Relaxed structures from a DFT study of interstitial C in a stack of amorphous Al2O3 between Ru(0001) electrodes

They can include metastable forms and reference structures, such as a clean host or a free molecule. Learned potentials proposed many of the starting structures, and made any amorphous part.

A periodic cell (Al56CO84Ru75), relaxed in r2SCAN:
216
Lattice="9.7515 0 0 0.3751 9.7442 0 0.039 -0.5959 27.3026" pbc="T T T"
Ru 3.402 0.384 0.007
Ru 6.006 1.008 0.042
Ru 1.486 2.335 0.019
Ru 4.068 2.93 0.002
Ru 2.201 4.966 0.034
Ru 0.396 6.814 -0.001
Ru 5.579 8.179 0.027
Ru 7.51 0.58 2.05
Ru 0.365 1.219 2.037
Ru 8.242 3.178 2.021
Ru 6.379 5.139 2.009
Ru 9.003 5.782 2.046
Ru 7.129 7.733 2.025
Ru 9.757 8.373 2.032
Ru 2.62 9.034 2.034
Ru 3 1.892 2.093
Ru 5.61 2.554 2.064
Ru 1.094 3.82 2.106
Ru 3.746 4.467 2.077
Ru 1.869 6.445 2.053
Ru 4.48 7.065 2.056
Ru 5.242 9.667 2.067
Ru 3.365 0.37 4.202
Ru 6.01 1.032 4.188
Ru 8.639 1.673 4.182
Ru 1.5 2.306 4.212
Ru 4.127 2.967 4.206
Ru 6.759 3.625 4.176
Ru 9.363 4.27 4.195
Ru 2.257 4.908 4.195
Ru 4.886 5.561 4.183
Ru 7.5 6.203 4.177
Ru 0.356 6.867 4.184
Ru 3.003 7.532 4.195
Ru 5.629 8.151 4.196
Ru 8.27 8.821 4.177
Ru 1.125 9.462 4.195
Ru 4.878 -0.062 6.328
Ru 7.503 0.588 6.304
Ru 5.642 2.527 6.319
Ru 3.747 4.487 6.335
Ru 6.385 5.135 6.314
Ru 9.008 5.772 6.335
Ru 1.848 6.429 6.261
Ru 4.49 7.061 6.341
Ru 7.165 7.723 6.274
Ru 9.757 8.371 6.341
Ru 0.375 1.231 6.356
Ru 3 1.902 6.359
Ru 8.271 3.18 6.353
Ru 1.114 3.83 6.372
Ru 2.623 9.019 6.352
Ru 3.39 0.395 8.41
Ru 5.981 1.016 8.357
Ru 8.635 1.606 8.42
Ru 1.512 2.315 8.434
Ru 4.149 2.937 8.398
Ru 6.717 3.635 8.356
Ru 9.387 4.291 8.436
Ru 2.279 4.946 8.401
Ru 4.887 5.561 8.387
Ru 7.521 6.264 8.406
Ru 0.386 6.873 8.406
Ru 5.616 8.148 8.397
Ru 8.247 8.799 8.369
Ru 1.117 9.429 8.384
Ru 2.998 7.52 8.471
C 4.207 8.431 9.755
O 6.161 3.519 10.226
O 8.572 1.136 10.486
Al 2.626 3.992 10.673
Al 7.681 7.228 10.82
O 4.248 8.774 10.963
O 1.519 2.483 11.071
Al 9.479 2.492 11.114
O 8.85 4.187 11.115
Al 7.022 4.464 11.379
O 7.122 8.815 11.395
O 6.482 6.152 11.711
O 3.921 3.629 11.918
O 1.791 5.036 11.949
Al 5.172 -0.155 11.998
Al 7.802 0.5 11.97
O 9.015 6.794 12.117
Al 9.825 5.226 12.2
O 6.246 1.237 12.371
Al 2.287 1.799 12.512
O 3.879 1.056 12.605
O 9.056 1.969 12.786
Al 5.245 2.669 12.814
O 6.808 3.661 12.926
Al 5.672 6.819 13.181
O 1.55 0.373 13.26
Al 3.021 4.596 13.252
O 5.049 8.511 13.336
O 8.934 9.255 13.285
O 4.175 5.984 13.491
Al 8.742 7.576 13.73
O 2.29 2.948 13.82
O 9.393 4.533 13.8
Al 3.193 -0.26 13.853
Al 9.649 0.693 14.044
Al 8.098 3.237 14.164
O 7.107 7.104 14.285
O 4.781 3.205 14.466
O 2.268 5.248 14.768
O 10.006 7.041 14.873
O 8.437 1.661 15.099
Al 0.559 5.258 15.149
O 3.06 8.209 15.091
Al 3.545 6.404 15.247
O 3.598 0.772 15.309
Al 3.251 2.549 15.292
O 0.455 -0.086 15.591
O 7.283 4.044 15.601
O 5.22 5.981 15.808
Al 5.499 4.163 15.907
Al 6.619 7.325 16.024
Al 1.257 7.956 16.069
O 7.897 8.665 16.44
Al 7.689 0.716 16.475
O 1.803 2.363 16.458
Al 3.816 9.241 16.492
O 9.706 4.795 16.643
O 3.897 3.61 16.658
O 2.526 6.742 16.807
Al 0.827 1.017 16.906
O 6.172 1.418 16.858
O 5.261 8.349 16.914
Al 8.067 4.6 17.163
O 7.452 6.367 17.376
O 2.069 -0.16 17.642
O 0.435 8.005 17.687
O 9.014 1.21 17.763
Al 2.636 3.103 17.849
O 6.151 3.999 17.809
Al 8.497 7.683 18.096
Al 5.611 2.288 18.192
Al 2.957 6.234 18.394
O 4.7 6.349 18.639
Al 5.643 7.859 18.574
O 3.876 1.962 18.657
O 8.592 3.957 18.844
O 2.517 4.627 18.87
O 1.198 2.549 19.024
O 7.218 8.573 19.038
Al 1.479 8.705 18.965
Al 9.159 2.268 19.23
Al 5.619 4.987 19.179
O 6.639 1.674 19.609
O 2.526 7.433 19.593
O 4.897 8.919 19.745
O 9.04 6.805 19.765
O 10.037 9.18 20.142
Al 1.621 3.852 20.171
Al 8.5 5.146 20.241
O 6.737 5.864 20.186
Al 6.131 0.011 20.267
Al 3.417 1.465 20.284
O 5.021 3.807 20.263
O 2.257 0.159 20.546
Al 3.563 8.242 20.827
Al 6.251 2.858 20.946
O 9.399 1.829 21.05
Al 8.893 8.076 21.057
O 2.684 2.87 21.167
O 7.761 3.81 21.207
O 0.503 4.76 21.175
O 4.844 1.041 21.287
O 7.264 -0.423 21.575
Al 0.706 0.385 21.554
O 4.881 7.305 21.807
Al 6.299 6.229 21.862
O 7.967 6.782 22.285
O 2.59 8.018 22.328
Al 8.415 2.615 22.375
O 6.499 2.364 22.62
O 9.894 8.802 22.575
Al 2.648 2.724 22.9
O 1.636 1.285 23.036
Al 0.597 4.799 22.96
Al 5.036 0.938 23.061
O 5.953 5.058 23.134
Al 7.949 -0.161 23.332
Al 4.125 7.733 23.407
O 4.215 2.434 23.585
O 9.117 3.76 23.576
O 2.152 4.25 23.579
O 3.781 -0.228 23.697
O 8.669 1.39 23.705
O 0.409 6.343 23.742
Al 1.45 7.767 23.654
Al 5.661 3.448 23.89
O 6.29 0.209 23.969
Al 8.468 6.703 24.001
Al 2.289 0.402 24.448
O 2.98 6.769 24.411
O 5.639 7.428 24.358
O 8.286 8.306 24.659
Al 5.937 5.794 24.884
Al 8.57 2.675 25.002
Al 2.895 5.114 25.035
O 1.52 8.947 24.964
O 6.823 3.039 25.145
O 4.641 4.593 25.105
O 7.66 5.693 25.135
Al 6.56 8.728 25.199
O 2.865 1.332 25.81
Ru 1.163 8.843 27.2
Ru 8.671 1.08 27.291
Ru 6.77 3 27.252
Ru 9.447 3.641 27.287
Ru 4.866 4.931 27.281
Ru 7.583 5.65 27.264
Ru 3.045 6.938 27.28
Ru 8.309 8.254 27.262

A periodic cell (Al56CO84Ru75), relaxed in r2SCAN:
216
Lattice="9.7515 0 0 0.3751 9.7442 0 0.039 -0.5959 27.3026" pbc="T T T"
Ru 3.331 0.404 0.032
Ru 8.566 1.689 0.009
Ru 1.424 2.351 0.037
Ru 4.002 2.948 0.022
Ru 9.343 4.252 0.003
Ru 2.14 4.988 0.048
Ru 0.326 6.828 0.024
Ru 2.942 7.547 0.003
Ru 5.511 8.2 0.041
Ru 5.944 1.022 0.06
Ru 8.172 3.194 2.037
Ru 6.311 5.155 2.021
Ru 7.063 7.746 2.039
Ru 2.547 9.053 2.047
Ru 7.439 0.596 2.07
Ru 0.294 1.236 2.06
Ru 2.932 1.908 2.118
Ru 5.541 2.568 2.08
Ru 1.025 3.841 2.122
Ru 3.675 4.488 2.095
Ru 8.928 5.795 2.068
Ru 1.803 6.462 2.078
Ru 4.415 7.077 2.074
Ru 9.684 8.393 2.061
Ru 5.175 9.689 2.078
Ru 3.294 0.386 4.223
Ru 5.931 1.045 4.222
Ru 8.561 1.686 4.213
Ru 1.429 2.324 4.22
Ru 4.055 2.982 4.226
Ru 6.682 3.639 4.197
Ru 9.289 4.283 4.217
Ru 2.178 4.934 4.226
Ru 4.812 5.589 4.209
Ru 7.422 6.235 4.212
Ru 0.286 6.881 4.189
Ru 2.931 7.553 4.205
Ru 5.555 8.176 4.192
Ru 8.19 8.831 4.208
Ru 1.052 9.478 4.222
Ru 4.796 -0.051 6.336
Ru 7.427 0.615 6.349
Ru 5.571 2.55 6.343
Ru 6.303 5.141 6.334
Ru 1.778 6.463 6.329
Ru 0.295 1.26 6.389
Ru 2.923 1.894 6.408
Ru 8.182 3.2 6.374
Ru 1.034 3.844 6.383
Ru 3.677 4.507 6.354
Ru 8.93 5.791 6.366
Ru 4.426 7.088 6.382
Ru 7.045 7.733 6.371
Ru 9.679 8.382 6.372
Ru 2.538 9.055 6.354
Ru 5.893 1.004 8.393
Ru 8.561 1.636 8.448
Ru 1.428 2.381 8.443
Ru 4.056 3.004 8.401
Ru 6.644 3.628 8.399
Ru 9.325 4.298 8.45
Ru 2.19 4.949 8.417
Ru 4.809 5.609 8.412
Ru 7.428 6.246 8.42
Ru 10.001 6.822 8.432
Ru 5.568 8.17 8.432
Ru 8.195 8.795 8.402
Ru 3.35 0.398 8.505
Ru 2.929 7.426 8.468
Ru 0.982 9.478 8.452
C 2.474 8.97 9.495
O 4.884 -0.039 9.928
O 6.256 3.426 10.292
O 8.612 1.169 10.494
Al 2.689 4.017 10.671
Al 7.844 7.215 10.812
O 1.567 2.516 11.043
Al 9.538 2.5 11.12
O 8.932 4.195 11.118
Al 7.117 4.437 11.38
O 7.313 8.799 11.363
O 6.601 6.13 11.639
Al 5.28 -0.063 11.672
O 3.999 3.643 11.885
Al 7.896 0.492 11.992
O 1.876 5.049 11.956
O 9.102 6.777 12.147
Al 9.913 5.215 12.218
O 3.937 1.055 12.432
O 6.333 1.213 12.381
Al 2.352 1.797 12.454
O 9.138 1.956 12.79
Al 5.332 2.661 12.761
O 4.951 8.452 12.777
O 6.899 3.65 12.931
Al 5.702 6.846 13.011
O 1.63 0.363 13.201
Al 3.117 4.572 13.243
O 9.021 9.247 13.305
O 4.289 5.944 13.472
Al 3.301 -0.293 13.672
Al 8.758 7.581 13.734
O 2.367 2.929 13.781
O 9.474 4.499 13.802
Al 9.755 0.675 14.029
Al 8.179 3.209 14.167
O 7.056 7.205 14.22
O 4.848 3.196 14.419
O 2.346 5.245 14.75
O 10.006 7.003 14.89
O 3.281 8.175 14.935
O 8.55 1.641 15.111
Al 0.636 5.227 15.144
O 3.694 0.737 15.18
Al 3.333 2.505 15.243
Al 3.635 6.404 15.191
O 0.565 -0.138 15.559
O 7.353 4.021 15.601
O 5.274 5.953 15.825
Al 5.561 4.144 15.883
Al 6.65 7.308 16.002
Al 1.212 7.916 16.105
O 1.876 2.325 16.413
O 7.955 8.654 16.421
Al 3.852 9.204 16.367
Al 7.747 0.704 16.465
O 3.965 3.561 16.62
O 9.79 4.767 16.645
O 2.573 6.812 16.748
O 6.237 1.422 16.835
Al 0.893 0.99 16.872
O 5.309 8.357 16.873
Al 8.137 4.595 17.153
O 7.524 6.354 17.34
O 2.139 -0.18 17.593
O 0.462 8.013 17.722
O 9.086 1.186 17.753
Al 2.683 3.097 17.808
O 6.183 3.993 17.81
Al 8.517 7.68 18.111
Al 5.638 2.281 18.162
Al 2.98 6.262 18.345
Al 5.645 7.886 18.543
O 3.909 1.974 18.649
O 4.723 6.363 18.603
O 8.634 3.946 18.835
O 2.547 4.645 18.81
O 1.25 2.559 18.998
O 7.224 8.578 19.02
Al 1.534 8.751 18.978
Al 9.223 2.263 19.212
Al 5.626 4.993 19.161
O 6.617 1.674 19.608
O 2.548 7.43 19.575
O 4.905 8.917 19.737
O 9.041 6.799 19.769
Al 1.66 3.881 20.137
O 10.046 9.163 20.145
Al 8.51 5.138 20.23
O 6.747 5.863 20.174
Al 6.128 0.013 20.265
Al 3.416 1.47 20.262
O 5.019 3.845 20.279
O 2.243 0.158 20.476
Al 3.577 8.237 20.815
Al 6.249 2.875 20.934
O 9.414 1.825 21.032
Al 8.893 8.071 21.059
O 2.69 2.877 21.151
O 7.768 3.809 21.196
O 0.522 4.756 21.158
O 4.816 1.021 21.291
Al 0.711 0.37 21.548
O 7.261 -0.424 21.568
Al 6.293 6.219 21.85
O 4.875 7.303 21.81
O 7.952 6.783 22.29
O 2.582 8.067 22.312
Al 8.415 2.607 22.36
O 6.488 2.369 22.607
O 9.882 8.799 22.577
Al 2.64 2.724 22.885
Al 0.587 4.796 22.948
O 1.638 1.275 23.013
Al 5.019 0.939 23.061
O 5.944 5.062 23.137
Al 7.937 -0.165 23.33
Al 4.114 7.744 23.407
O 4.202 2.436 23.584
O 9.101 3.76 23.567
O 2.133 4.239 23.582
Al 1.44 7.769 23.643
O 3.771 -0.222 23.723
O 8.657 1.391 23.699
O 0.394 6.342 23.729
Al 5.648 3.45 23.884
O 6.279 0.209 23.962
Al 8.454 6.702 24.007
O 2.955 6.762 24.367
O 5.61 7.434 24.383
Al 2.266 0.404 24.451
O 8.266 8.306 24.664
Al 5.916 5.794 24.883
Al 8.546 2.677 24.998
Al 2.871 5.123 25.034
O 1.501 8.944 24.962
O 6.8 3.043 25.148
O 4.616 4.6 25.107
O 7.637 5.705 25.15
Al 6.541 8.739 25.206
O 2.803 1.346 25.822
Ru 1.104 8.855 27.226
Ru 6.71 3.015 27.266
Ru 4.805 4.947 27.293
Ru 7.522 5.664 27.28
Ru 8.248 8.271 27.282
